DFT results

Ta$_5$Se$_2$, neutral Ta vacancy ($\mathrm{V_{Ta}}$) (next to 14 Ta) in a sheet, 28-atom supercell, Se-rich conditions | PET-OMat-S (machine-learned potential) | formation energy 3.46 eV
orthorhombic K$_2$LiSb (No. 63), neutral K vacancy ($\mathrm{V_{K}}$), 32-atom simulation cell, with respect to the elemental phases | LDA (remark: doubtful: it includes the strain energy of another functional's geometry) | formation energy 2.02 eV
Cu2ZnGeS2Te2 (Fmm2), Zn_Ge^0, pure-element reservoirs, 32-atom supercell | r2SCAN | formation energy -0.90 eV
orthorhombic PdAl$_3$ (No. 62), neutral Al vacancy ($\mathrm{V_{Al}}$) (site 1 of 2), 32-atom supercell, Pd-rich conditions | PBEsol (remark: doubtful) | formation energy 0.67 eV